We ran MACE-MPA-0 (machine-learned potential) on AuCuAl4 (space group Cccm) and found that its B0 is 110 GPa.